{"compound": "Sr4Ca3Rh2", "space_group": "C2/m", "method": "r2SCAN", "bulk modulus K [GPa]": 22}
{"compound": "K3ThF7", "space_group": "Cm", "method": "r2SCAN", "electron mass parallel to the b-axis [m_0]": 0.73, "electron effective mass at 15° from the c axis [m_0]": 0.74, "electron effective mass at 15° from the normal to the bc plane [m_0]": 0.78}